Calculated properties

With RPBE//r²SCAN+rVV10, we obtain for the reaction NH3(g) + CH3* → NH2* + CH4(g) (exchange with a surface group; the molecule's H atom bonds to the surface group's C atom, and the rest of the molecule stays on the surface) at a surface Ga atom on otherwise clean Al0.5Ga0.5N(10-10) (a neighbouring N bears H, 1.27 nm² cell) (remark: not checked against measurements; a higher saddle may lie on the way; one random arrangement of the alloy; the barrier may be largely the molecule's release from another site; the saddle covers only a later part of the step; the saddle covers only part of the step) a reverse barrier (from the adsorbed products) of 0.76 eV.
With HSE06-D3(BJ)//r²SCAN+rVV10 with a ωB97M-V cluster correction, we obtain for the etch step (*N)2(*NH)Ti(NH2) + HF(g) → (*N)2(*NH)TiF + NH3(g) (HF replacing NH2; Ti in place of the reacting Si atom) on β-Si₃N₄(0001) with 6.0 × 10¹⁴ NH₂/cm² and 6.0 × 10¹⁴ NH/cm² (1.50 nm² cell) (remark: r2SCAN+rVV10 missed its lab check on barriers; a higher saddle may lie on the way; the saddle covers only a later part of the step; the saddle covers only part of the step) a reverse barrier (from the adsorbed products) of 0.24 eV.
Calculations on the etch step *RuI + *I → RuI2(g) (the Ru is an adatom, and takes I from the terrace) on Ru(0001) with 1.0 I per nm² on its terrace (1.01 nm² cell) with RPBE//r²SCAN+rVV10 (remark: not checked against measurements; its electronic state is in doubt) yield a reverse barrier (from the adsorbed products) of 0.10 eV.
With rev-vdW-DF2//r²SCAN+rVV10, we obtain for the reaction O-Zr(C5H5)(NMe2)2* + H2 → O-ZrH(C5H5)(NMe2)* + HNMe2 (co-reactant's ligand exchange; following O-H* + ZrCp(NMe2)3 → O-Zr(C5H5)(NMe2)2* + HNMe2; the grafted Zr is bonded to one O of the surface) on α-cristobalite SiO2(101) with 4.9 single silanols per nm² (1.63 nm² cell) (remark: r2SCAN+rVV10 missed its lab check on barriers; other bonds change too) a reverse barrier (from the adsorbed products) of 0.93 eV.
With HSE06 hybrid DFT, we obtain for an O vacancy near where Al₂O₃ meets the cation-terminated (001) face of In₀.₅Ga₀.₅As (0.0 Å into the amorphous Al2O3 from interface 2, the lower cation-terminated (001) face of In0.5Ga0.5As against Al2O3, total charge +1, reaction: H in the O vacancy → the vacancy + H on a nearby anion) (remark: one path at one site in one model; the products have a lower arrangement; not checked against measurements) a reverse barrier of 0.78 eV and a reaction energy (final less initial state) of 1.14 eV.
Calculations on the etch step (*Si)Si(OH)3 + HF(g) → *SiH + SiF(OH)3(g) (HF breaking the last Si-Si back bond; once the site has reacted with 2 H2O) on H-Si(110) surface with each top Si atom singly terminated (1.25 nm² cell) with HSE06-D3(BJ)//r²SCAN+rVV10 with a CCSD(T) cluster correction (remark: r2SCAN+rVV10 missed its lab check on barriers; may include the relief of strain in an etched pit) yield a reverse barrier (from the adsorbed products) of 4.62 eV.
With r²SCAN+rVV10, we obtain for the reaction GaCl(g) + NH2* → NH(GaHCl)* (insertion in a surface bond) at a surface Al atom on otherwise H-covered AlN(0001) (H on three top atoms in four, a neighbouring Al bears H, 1.00 nm² cell) (remark: not checked against measurements; a lower path may exist; other bonds change too; the surface rearranged as it relaxed) a reverse barrier of 2.00 eV.
Calculations on a Si dangling bond (backed by two Si and one Ge, a centre of the Pb family) near the interface of SiO₂ on pseudomorphic Si₀.₅Ge₀.₅(001) with the in-plane lattice constant of Si (0.9 Å into the Si0.5Ge0.5 from interface 1, total charge 0, reaction: Si-H → bare Si + H in a nearby bond) with HSE06 hybrid DFT (remark: one path at one site in one model; more than one step, with one saddle converged; the products have a lower arrangement; this method missed its lab check) yield a reverse barrier of 0.61 eV.